DFT results

Crystal	System	Functional	Remark	Result
(111) intrinsic stacking fault in a random fcc Cu<sub>0.917</sub>Ti<sub>0.083</sub> alloy	no solute redistribution	r2SCAN meta-GGA	this method missed its lab check; a lower, probably false magnetic state was set aside; this method probably overstates the magnetism	γ<sub>SF</sub> 33.6 mJ/m²
In-Ga-Zn oxide (amorphous, 4:2:3 metal atomic ratio)	O atom (bonded to 2 In and 2 Zn at 1.97 to 2.15 Å), sample 6, generated by quenching, no defect introduced	r2SCAN meta-GGA	such values missed their lab check; a learned potential made the glass	oxygen-17 quadrupolar coupling C_Q 1.70 MHz; quadrupolar asymmetry 0.28
cyclo[CH<sub>2</sub>CH<sub>2</sub>CHCHCH]* on N/Ti-terminated TiN(100)	-	RPBE//rev-vdW-DF2	the same calculation in rev-vdW-DF2 missed its lab check	ΔE<sub>f</sub> [CH<sub>4</sub>(g)/H<sub>2</sub>(g) reference] 6.34 eV
wurtzite-structure GaN with 16.7% of its cation sites occupied by B	(0001) monodomain film, in-plane biaxial strain +1%, a single quasi-random Ga<sub>40</sub>B<sub>8</sub>N<sub>48</sub> configuration	r2SCAN+rVV10	linear only in small strains	unrelaxed-ion elastic constant C33 499 GPa
MoH2Cp adsorbed on Mo(110)	-	optB88-vdW//rev-vdW-DF2	the same calculation in rev-vdW-DF2 missed its lab check	formation energy relative to Mo(s), CH<sub>4</sub>(g) and H<sub>2</sub>(g) 3.35 eV
(101)-oriented α-cristobalite SiO<sub>2</sub> with a single-silanol surface concentration of 4.9 × 10¹⁴ cm⁻²	C atom (in C2H8GaHfO3; bonded to 3 H and Ga; one of 2 alike) of the adsorbed product of the step Hf-O-H* + GaMe3 → Hf-O-GaMe2* + CH4 (earlier: HfCl4 binds at O-H and loses Cl as HCl, then H2O replaces the grafted group's Cl with OH, releasing HCl (three times)), at a coverage of 0.61/nm²	HSE06 ΔSCF on r2SCAN+rVV10 geometries	not checked against measurements; the product may have lower forms	C 1s binding energy shift with respect to C bound to 3 H and one Ga in gaseous trimethylgallium -0.33 eV
CH<sub>2</sub>CNCH<sub>2</sub>* → CH<sub>2</sub>CN* + CH<sub>2</sub>* step on the Si-terminated IrSi(011) surface, indexed with b < a < c	-	RPBE//rev-vdW-DF2	not checked against measurements	energy change of the surface reaction, each species adsorbed on its own -0.41 eV
polar orthorhombic (Pca21) Hf0.5Zr0.5O2 with Pb on 3.12% of the cation sites and compensating vacancies on 1.56% of the O sites	stress-free, one quasi-random Zr16Hf15PbO63 cell	r2SCAN meta-GGA	not checked against measurements	bulk modulus K (VRH) 199 GPa; G<sub>H</sub> 105 GPa